Computed values

We ran r²SCAN on AlC2MgV4 (P-6m2, no. 187) and found that its density of states within about 0.2 eV of the Fermi level is 0.598 states/eV per atom.